DFT results

Calculations on orthorhombic Cl3FH2Rb2 [Fmm2, No. 42] with DFT (r2SCAN) yield an enthalpy of formation of -1.69 eV/atom.

With DFT (r2SCAN), we obtain for monoclinic ordered Hf0.5Ti0.5Pd2 [C2/m, No. 12] a lightness (L*) of 73, an a* (CIELAB colour) of 2, a CIELAB b* of -3 and a CIELAB chroma C* of 4.

With r2SCAN shifted to the HSE06 gap, we obtain for RaTi(PO4)2 [C2/m] a static index of refraction (electronic only) of 1.78, an optical dielectric constant of 3.16, a real part of the complex refractive index at 589 nm of 1.81, a static electronic birefringence of 0.051, a birefringence at 589 nm of 0.062 and an Abbe number of 29.

Calculations on Pt6CuGa [Fm-3m] with DFT (r2SCAN) yield a bulk modulus of 242 GPa.

With DFT (r2SCAN), we obtain for orthorhombic Co2IrTi6 [Immm, No. 71] an enthalpy of formation of -0.38 eV/atom.

With DFT (r2SCAN), we obtain for triclinic ordered TiTa0.5Nb1.5 [P-1, No. 2] a ħω_p of 4.06 eV, a r.m.s. Fermi speed of 2.83 ×10⁵ m/s, a ρ_0λ product of 9.25 ×10⁻¹⁶ Ω m², a lowest plasma frequency ω_p of 3.73 eV, a Drude plasma energy (maximum over directions) of 4.36 eV and an electrical resistivity times electron mean free path (ρ·λ) for transport along the best axis of 8.12 ×10⁻¹⁶ Ω m².

With r2SCAN+rVV10, we obtain for Cs2YUSe4 [P2/m] an EFG V_zz (Y) of 1.57 ×10²¹ V/m² and an asymmetry parameter η of the Y EFG tensor of 0.08.

Calculations on Ru5CuSi4 [P4/mmm] with DFT (r2SCAN) yield a ρλ figure of merit along the worst transport axis of 28.4 ×10⁻¹⁶ Ω m².